Simulation summary

Formula, Symmetry, System, Theory, Remark, Result
interstitial Tl in a-SiN:H with 20 at.% H, -, "charge: +1, configurational average over supercells", r2SCAN+rVV10 on r2SCAN geometries, not checked against measurements; the glass is a bond-switching model; the guest binds to a flaw of the glass in some cells, barrier to diffuse 10 Å from its lowest-energy site 2.69 eV
Tl, Fm-3m, r2SCAN structure, HSE06 hybrid DFT, the lattice has imaginary phonons at 295 K in one or more functionals, areal ballistic conductance for transport normal to the (001) plane 0.925 ×10¹⁵ S/m²; areal ballistic conductance for transport normal to the (110) plane 0.893 ×10¹⁵ S/m²; areal ballistic conductance for transport normal to the (111) plane 0.945 ×10¹⁵ S/m²
"methylated a-SiO2 representing SiOCH, with surface densities of 2.8 nm⁻² for Si-CH3 and 1.4 nm⁻² for OH", -, "reaction CoCp(CO)2 → Co(C5H5)(CO)* + CO (CoCp(CO)2 = dicarbonyl(cyclopentadienyl)cobalt) at a full inhibitor layer of bis(dimethylamino)dimethylsilane (bound by SiMe2(NMe2)2 + H* → SiC4H12N* + C2H7N; 0.7 per nm²), in-plane cell area 1.45 nm², pressure of the gas 10 Pa", transition-state theory on r2SCAN+rVV10, not checked against measurements; one patch of a glass that a learned potential made; the slab may have a lower form; with estimated vibrations, "log10 of the site-normalised net rate (s⁻¹) at 150 °C, parallel reactions not considered -24.4; log10 of the site-normalised net rate (s⁻¹) at 250 °C, parallel reactions not considered -19.9; log10 of the site-normalised net rate (s⁻¹) at 350 °C, parallel reactions not considered -16.8"
amorphous Al2O3 with 7.2 OH per nm², -, "reaction HfCp2Me2 → Hf(C5H5)2Me* + Me* (HfCp2Me2 = bis(cyclopentadienyl)dimethylhafnium), 1.11 nm² cell", HSE06-D3(BJ)//r2SCAN+rVV10, r2SCAN+rVV10 missed its lab check on barriers; one patch of a glass that a learned potential made; other bonds change too; the slab has a lower form, transition-state energy relative to the separated reactants 0.08 eV
gaseous TiF2Cl, -, name: chlorodifluorotitanium, ωB97M-V//ωB97X-D3(BJ), not checked against measurements; a ground state's spin is unsure, EA (adiabatic) 1.45 eV; anion vertical detachment energy 1.91 eV
"InGaZnO4 (amorphous, low density, 5.24 g/cm³)", -, "Zn atom (neighbours O at 1.89, 1.92, 2.00 and 2.01 Å; nearest metal Ga at 2.73 Å; 2.33 Å from the defect) at interstitial H (charge 0; as H on metal; nearest metals Zn at 1.7 Å, Zn at 2.3 Å, Zn at 2.9 Å, Ga at 3.1 Å and In at 3.4 Å)", r2SCAN meta-GGA, a learned potential made the glass; the isotropic part lacks core polarization; this form is never the stable one in HSE06, contact hyperfine coupling to the Zn-67 nucleus -13.5 MHz; principal value of A(⁶⁷Zn) with the smallest magnitude -12.6 MHz; ⁶⁷Zn hyperfine principal value (intermediate in magnitude) -13.1 MHz; ⁶⁷Zn hyperfine principal value (largest in magnitude) -14.7 MHz
clean (110) surface of RuAl, -, "C atom (in C14H17Ru; bonded to 3 H and C; one of 2 alike) of reacted Ru(EtCp)2 (split into C14H17Ru (on Al and Ru) and H (on Ru)), surface coverage 1.00 nm⁻²", RPBE ΔSCF on r2SCAN+rVV10 geometries, "its lab check passed, but had no case like this; other products may be lower; the hole is probably overscreened in this small cell", "C 1s BE (vs. EF, one-point calibration to experiment) 285.17 eV"
"loss of one H atom from adsorbed CH3CH2CH to the Ir(211) surface, leaving CH3CH2C* and H*", -, -, RPBE//rev-vdW-DF2, -, energy barrier for the surface reaction from the adsorbed initial state 0.36 eV